First-principles data

We ran HSE06 on a La-for-Mo substitution in 2H-molybdenum diselenide and found that its d_min(La–Se), q = -3 is 2.79 Å and its La off-site displacement, q = -3 is 0.01 Å.
We ran ωB97M-V//ωB97X-D3(BJ) on the gas-phase bond fission of MoOCl(NH2) yielding MoCl(NH2) + O (remark: not checked against measurements; a ground state's spin is unsure) and found that its bond cleavage energy at 0 K is 6.42 eV.
When β1-NiZn (P4/mmm) ((110) top surface, current along [001], single crystal with fully diffuse surfaces) is calculated with r2SCAN + a Boltzmann size-effect model (remark: not checked against measurements; its bulk resistivity comes from a calculation that missed its lab check), the 295 K resistivity of a square nanowire, 5 nm × 5 nm cross-section is 14.9 μΩ-cm, the 295 K resistivity of a square nanowire, 10 nm × 10 nm cross-section is 8.75 μΩ-cm and the 295 K resistivity of a square nanowire, 20 nm × 20 nm cross-section is 5.60 μΩ-cm.
We ran harmonic transition-state theory on r2SCAN+rVV10//rev-vdW-DF2 on the elementary step CHCHCHCH(C)O* + O* → CHCCHCH(C)O* + OH* on Mo(111) (remark: the same calculation in rev-vdW-DF2 missed its lab check on barriers) and found that its log₁₀(k1/s⁻¹), forward step, per site with θ = 1 for each adsorbed reactant, T = 200 °C is -3.0, its log₁₀(k1/s⁻¹), forward step, per site with θ = 1 for each adsorbed reactant, T = 300 °C is -0.1, its log₁₀(k1/s⁻¹), forward step, per site with θ = 1 for each adsorbed reactant, T = 400 °C is 1.9 and its log10 of the reverse reaction rate per site in s⁻¹ at unit coverages and 300 °C is 4.6.
When an O vacancy in amorphous InGaZnO4 (cooled at 3 K/ps) (168-atom sample no. 7) is calculated with DD-PBE0 (remark: a learned potential made the glass; not checked against measurements), the long-range Em from the lowest-energy site in the +2 charge state is 1.41 eV.
We ran rev-vdW-DF2//r2SCAN+rVV10 on tetrakis(ethylmethylamido)hafnium adsorbed on a full inhibitor layer of bis(dimethylamino)dimethylsilane (bound by SiMe2(NMe2)2 + H* → SiC4H12N* + C2H7N; 1.7 per nm²), less one molecule per cell, on OH-terminated amorphous HfO2 (6.7 OH nm⁻²) (1.19 nm² cell) (remark: not checked against measurements; crowded by its periodic images; one patch of a glass that a learned potential made) and found that its molecular adsorption energy (negative if bound) is -1.26 eV.
We ran ωB97M(2)//PBE0-D3(BJ) on the gas-phase reaction Sb(vinyl)3 → Sb(vinyl)2 + vinyl (remark: not checked against measurements) and found that its bond-breaking enthalpy at 298 K is 274.4 kJ/mol.
When an O atom (bonded to 3 Ga; 3.59 Å from the defect) at interstitial H (charge -1; as a hydroxyl; nearest metals Zn at 2.3 Å, Ga at 2.4 Å, Ga at 2.4 Å, In at 2.8 Å and In at 2.9 Å) in a-In–Ga–Zn–O with cation ratio In:Ga:Zn = 2:2:1 is calculated with r²SCAN (remark: not checked against measurements; a learned potential made the glass; it may ionize in a larger cell; metals trap two of the electrons, and in HSE06 such forms are almost never as stable as charge +1; without the cell's charged background, about 0.2 eV higher per unit of positive charge; with the core hole its sign may differ), the initial-state O 1s binding energy relative to the average for oxygen in the defect-free film is 0.40 eV and the initial-state O 1s core-level binding energy shift relative to the same atom in the defect-free structure is -0.15 eV.
We ran r²SCAN on F_O in an amorphous-HfO2 stack between W(110) electrodes carrying 6.2×10¹⁴ additional O per cm² (9.5 Å from the electrode's outer plane at interface 1, in the amorphous HfO2, at a site bonded to 4 Hf, 8.8×10¹³ per cm²) (remark: one site in one model) and found that its Bader electrons gained by the electrode from the defect is 0.40, its net Bader charge of the F atom is -0.81 e and its minimum bond length at the F atom (F–Hf bond) is 2.2 Å.
We ran HSE06 on r2SCAN geometries on an O atom (bonded to 3 Ga; 2.42 Å from the defect) at interstitial H (charge -1; as H on metal; nearest metals Ga at 1.7 Å, Ga at 2.0 Å, Ga at 2.2 Å, Ga at 2.7 Å and Ga at 2.9 Å) in non-crystalline Ga-Zn oxide of metal composition Ga:Zn = 5:1 (remark: such values missed their lab check; a learned potential made the glass; usually not the lowest form at this charge) and found that its ¹⁷O quadrupole coupling constant (C_Q) is 6.00 MHz.
When the intrinsic stacking fault on (111) in a random fcc Ag0.75Pd0.25 alloy (without segregation) is calculated with r²SCAN (remark: rough), the excess volume of the fault per unit area is 0.01 Å.
When a C-for-O substitution in monoclinic gallium oxide (on the O site with 3 Ga neighbours at a mean 1.87 Å, net spin 1 μB at charge +5 and 0 μB at charge +4) is calculated with HISS + one-dimensional multiphonon theory with HSE06 coupling (remark: it has rearranged away from the named sites; the same atoms are lower as another defect; an unsure charge correction; one vibration describes it poorly; other routes probably dominate; depends on where the coupling is taken; such values missed their lab check badly, and real capture can be far faster), the direct multiphonon electron capture cross-section at room temperature, charge state +5 is 1.4e-21 cm².
We ran CCSD(T)//ωB97X-D3(BJ) on the gas-phase dissociation chd → C6H7 (SMILES [CH]1C=CC=CC1) + H (parent molecule: 1,3-cyclohexadiene) (remark: not checked against measurements) and found that its bond cleavage energy at 0 K is 3.23 eV.
We ran ωB97X-D3(BJ) on gaseous RuF2(CO)4⁺ (doublet, cation of: tetracarbonyldifluororuthenium) and found that its Hirshfeld charge of the ruthenium atom is 0.57 e, its Hirshfeld charge on each F atom is -0.22 e, its minimum Hirshfeld fragment charge of one carbonyl ligand is 0.21 e, its most positive carbonyl ligand charge (Hirshfeld) is 0.23 e, its spin population (Hirshfeld) of the ruthenium atom is 0.65 and its Hirshfeld Nα − Nβ for each F atom is 0.15.
We ran r²SCAN on a Ga atom (bonded to 4 O; 2.30 Å from the defect) at an O vacancy (charge +2; the missing O was bonded to 1 In, 1 Ga and 1 Zn; nearest metals Zn at 2.2 Å, In at 2.2 Å, Ga at 2.3 Å, Zn at 3.3 Å and In at 3.4 Å) in a-In–Ga–Zn–O with cation ratio In:Ga:Zn = 4:2:3 (remark: such values missed their lab check; a learned potential made the glass) and found that its ⁷¹Ga quadrupolar coupling constant C_Q is 24.2 MHz and its asymmetry parameter η of the electric field gradient tensor is 0.59.
We ran r2SCAN+rVV10 on the reaction Si-CH3 + H2O → Si-OH + CH4 of one molecule with one Si-CH3 bond in amorphous carbon-doped silicon oxide (SiCOH) with a methyl/Si molar ratio of two thirds (represented by Si27C18O45H54) (at one 1.83 Å bond picked as typical, with the attacked Si bonded to 3 O and 1 C, and the leaving C to 3 H and 1 Si at angles of 108°, 111° and 113° to the bond, in the product) (remark: the glass is a bond-switching model) and found that its net charge on the attacked Si by Bader partitioning is 3.26 e and its QTAIM charge of the molecule's O atom is -1.46 e.